Calculated properties

DFT (PBEsol) gives ordered Hf$_{1.5}$Zr$_{1.5}$O in P1 an average DOS within approximately ±0.4 eV of the Fermi level of 0.531 states/eV per atom and an energy of mixing ΔE$_{mix}$ (reference states: Zr$_{3}$O and Hf$_{3}$O, both in space group R$\bar{3}$c) of 1.713 meV/atom.
DFT (PBEsol) predicts that the point defect Nb$_{Ti}$ in Al2 C4 Ta5 Ti1 in P3m1 (1/4 substitution) has an average DOS within approximately ±0.4 eV of the Fermi level of 0.274 states/eV per atom.
BEEF-vdW gives Al1 As3 Ga1 In4 N3 in Cm an average volume per atom of 20.6 A^3/atom.
DFT-LDA predicts that the point defect Ir$_{Si}$ (site 2 of 5) in 15R-SiC (1/20 substitution) (remark: doubtful) has a net spin magnetisation per cell of 0.000 μB and a maximum site-projected spin moment of 0.001 μB.
CAM-B3LYP gives Ge substituting for Al in SrAl2S4 in Cccm (1 in 12) (remark: doubtful) a calculated largest energy gap near the Fermi level of 3.599 eV.
DFT (PBEsol) gives the point defect Sn$_{Al}$ (next to 2 As and 2 Sb) in ordered Ga$_{0.25}$Al$_{0.75}$As$_{0.75}$Sb$_{0.25}$ in Amm2 (1/12 substitution) a substitution energy E$_{sub}$ of 1.23 eV.
DFT (PBEsol) gives the point defect Sr$_{Ca}$ in As1 Ca1 N1 Ni1 in P4/nmm (1/8 substitution) a substitution energy E$_{sub}$ of 0.21 eV.
When CuAlSe2 (I-42d) is measured, the band gap is 2.67 eV (chalcopyrite, 298 K). r2SCAN-L predicts that chalcopyrite CuAlSe$_{2}$ has a calculated largest energy gap near the Fermi level of 1.292 eV and a calculated E$_{gap}$ (HOMO-LUMO) of 1.292 eV.
HSE06+D3 predicts that a two-dimensional (2D) nanosheet of In1 Sb1 Se1 in Cm (2L) has a cleavage energy of 0.20 J m-2.
HSE06 hybrid DFT gives As1 Ca1 Pt1(11$\bar{2}$0) surface in P$\bar{6}$m2 (slab thickness = 8.4 Å) an average DOS within approximately ±0.2 eV of the Fermi level of 0.395 states/eV per atom.
r2SCAN meta-GGA predicts that the (10-10) surface of Sc2Ni3Zn in P63/mmc (12.9 Å film) has an average DOS within approximately ±0.2 eV of the Fermi level of 0.674 states/eV per atom.
r2SCAN meta-GGA gives the point defect V$_{N}^{0}$ in In3 N1 Sb2 in I$\bar{4}$m2 (cell size N$_{atoms}$ = 30) an average nearest-neighbor outward relaxation at the defect site of 0.167 Å and a largest displacement of a host atom of 0.609 Å.